| crystal | space group | experimental value | method | computed band gap [eV] |
|---|---|---|---|---|
| K2Li2TiTe4 | #21 | - | RS-DDH+SOC | 2.25 |
| VMoSSe3 | P3m1 | - | TASK | 0.24 |
| CuInTe2 | I-42d | band gap 0.97 eV (single crystal, 300 K, direct, n-type, In-annealed, optical absorption) | SCAN0 | 1.64 |
| AlN | Fm-3m | AlN (phase not stated): band gap 6.2 eV (extrapolated to 0 K, Varshni fit) | LDA | 4.55 |